1. GaAlIn2NAs3 (space group Pmm2): r²SCAN minimum optical phonon frequency ω_min at the Γ point (imaginary modes negative) -47.82 cm^-1
2. ScPdCu2Ni2 (space group Imm2): r²SCAN formation energy from the elements -0.37 eV/atom
3. HfZr2SiO8 (space group P-42m): r²SCAN minimum optical phonon frequency ω_min at the Γ point (imaginary modes negative) 99.34 cm^-1, average ε∞ 4.584, directionally averaged long-wavelength refractive index 2.141, optical anisotropy Δn (ne − no) -0.008
4. SeF6 (space group Im-3m), at 8 GPa: DD-PBE0 computed band gap Eg 11.10 eV
5. AlScIn2N4 (space group Cmmm): rVV10 (remark: doubtful) harmonic mean of the directional hole effective masses 0.465 mₑ
6. InBAl2Sb4 (space group I-4): GGA-PBEsol (remark: without LO-TO splitting) top zone-centre optical mode 512 cm^-1
7. Ta4Pt (space group I4/m): r2SCAN+SOC electronic density of states near the Fermi level (within about 0.4 eV) 0.716 states/eV per atom
8. MgZnC2N4 (space group R-3m), 1 + 1 superlattice: r²SCAN calculated density 3.288 g/cm3, average nearest-neighbor distance 1.466 Å, lattice parameter a 3.248 Å, unit-cell edge length c 28.15 Å, average bond length from Mg to its 6 closest atoms 2.188 Å, average bond length from Zn to its 6 closest atoms 2.179 Å
9. Zr3NiCu2Al3 (space group P-62m): MACE-MPA-0 (machine-learned potential) volume per atom 16.4 Å³/atom
10. NaGeO6I (space group P312): HSE computed band gap Eg 4.72 eV
11. NbTa2Mo6 (space group P-31m): r²SCAN volume per atom 16.3 Å³/atom
12. L12-ordered Ni3Co, +2.4% biaxial strain in the (001) plane: r²SCAN (remark: doubtful: the cells may be in different spin or electronic states, so their differences needn't come from the stated change; without LO-TO splitting) top zone-centre optical mode 305 cm^-1
13. HfTiTa4 (space group F-43m): r²SCAN formation energy from the elements 0.20 eV/atom
14. beta-Ga2O3 (space group C2/m), +2% biaxial strain in the (001) plane, other dimensions held: HSE computed band gap Eg 3.83 eV; vs experimental value: unstrained Ga2O3 (C2/m): band gap = 4.9 eV (bulk)
15. Ta3Au (space group P4/mmm): HSE computed band gap Eg 0.00 eV; vs experimental value: Ta3Au (A15, Pm-3n): band gap = 0 eV (a metal, no gap)
16. Cs2CaCl2I2 (space group I4/mmm): r²SCAN electron effective mass 0.84 mₑ